First-principles data

HSE06 run on m-hafnium dioxide, F_i-Zr_Hf (remark: Zr_Hf–F_i(+1) can rearrange into a lower defect; Zr_Hf–F_i can rearrange into a lower defect; F_i(+1) can rearrange into a lower defect; F_i can rearrange into a lower defect) finished: binding energy (energy cost of separating the pair) for Fermi level at the host's own trapped hole's level = 0.03 eV
r2SCAN run on alpha-quartz silicon dioxide, Zr_Si-B_Si finished: binding energy (energy cost of separating the pair) for B_Si[0] + Zr_Si[0] ⇌ (B_Si–Zr_Si)[0] = 0.47 eV, binding energy (energy cost of separating the pair) for B_Si[1-] + Zr_Si[0] ⇌ (B_Si–Zr_Si)[1-] = 0.32 eV